DFT results

When Co₂In₂Si₃ in P-3m1 is calculated with r²SCAN, the volume is 16 Å³ per atom. We ran r²SCAN on SnSi5 in P4/nmm and found that its net moment is 0.0 μB per atom. We ran r²SCAN on LaPrAl₂O₆ in R32 (remark: 4f moments left out) and found that its net moment is 0.0 μB per atom. We ran r2SCAN+rVV10 on a (111)-oriented TiMoCo₂Si₂ surface in I-42d (nonmagnetic calculation) (remark: may be polar) and found that its surface energy is 3.0 J/m². When fcc cobalt monohydride is calculated with r²SCAN, the bulk modulus is 167 GPa. We ran r²SCAN on SrCaMoO₅ in P2₁2₁2₁ and found that its volume is 14 Å³ per atom. We ran diffusion Monte Carlo on cohesion (with LDA's fixed nodes, against r2SCAN) on boron carbide in Cm and found that its correction by diffusion Monte Carlo to the cohesive energy is -0.09 eV per atom. We ran r2SCAN+rVV10 on Ga₂Sn₂O₆(N₂O₂) in Pnnm and found that its calculated least direct gap is 0.37 eV.